DFT results

Crystal, Space group, Case, Method, Remark, Surface formation energy [J m⁻²]
MnNb31N32, Pm-3m, "(100) surface, no spin", r²SCAN, perhaps lowered by a distortion, 1.18
Zr3AuS, Cmcm, (023) slab, r2SCAN+rVV10, -, 1.73
HfZr4O, C2/c, (001) surface, r2SCAN+rVV10, -, 2.29
Sc4As3Te, Cmmm, (010) slab, r2SCAN+rVV10, -, 0.79
Cs2Cd3Te4, Ibam, (011) slab, r2SCAN+rVV10, -, 0.35
Sm3Co2Ge3, Cmcm, "(010) slab, NSP calculation", PBEsol, -, 0.89
Th5Cu6, Cmmm, (081) slab, r²SCAN, -, 1.27
La3Pd4Zn4, Immm, (011) surface, PBEsol, -, 1.07
DyPdIn5, P4/mmm, (112) slab, r²SCAN, -, 0.71
PtGa3(NO2)4(NO3)16, C2, (31-1) slab, r2SCAN+rVV10, perhaps lowered by a distortion, 0.20
KBiP2S6, P21, (100) slab, r2SCAN+rVV10, -, 0.27
SrInAlTe4, I222, (100) surface, r²SCAN, -, 0.20
FeCoB, Fmmm, (130) surface, r²SCAN, -, 2.71
grattarolaite (Fe3O3(PO4)), R3m, (11-20) slab, r2SCAN+U, -, 1.12
Hf3Te4, P63/m, (12-30) slab, r²SCAN, perhaps lowered by a distortion, 0.69
LaSeS, P21/c, (100) surface, r²SCAN, -, 0.63
LiYI4, P2/m, (101) slab, r2SCAN+D4, -, 0.14
stannite Cu2CdSnTe4, -, (112) slab, r2SCAN+rVV10, may be polar, 0.48
Ga31SbO48, P1, (101) surface, r²SCAN, -, 1.07
TaNi5, C2/m, "(001) slab, NSP calculation", r2SCAN+rVV10, -, 3.16
C54-TiSi2, -, (001) slab, PBEsol, -, 2.13
brownmillerite Ca2Al2O5, -, (211) slab, r2SCAN+rVV10, -, 1.78
Ta2PdS6, C2/m, (20-1) surface, r2SCAN+rVV10, -, 0.19
LiReO3, R3c, (01-12) surface, r2SCAN+rVV10, -, 1.29
ZrNi4Sn, F-43m, "(110) slab, NSP calculation", PBEsol, -, 1.92
K3Bi2, C2/c, (110) slab, r2SCAN+rVV10, -, 0.30
ZrTi5N6, C2/m, (10-1) surface, r²SCAN, -, 1.48
Pd13B2, P-1, (131) slab, RPBE, -, 1.22
TaNb2Mo2, Cmcm, (131) surface, r²SCAN, -, 2.85
PdSnSe3, C2/m, (100) slab, r2SCAN+rVV10, -, 0.18
Ta2Ni5, Ibam, "(101) slab, NSP calculation", r²SCAN, -, 2.52
ZrGe2, Cmcm, (010) slab, r²SCAN, -, 1.36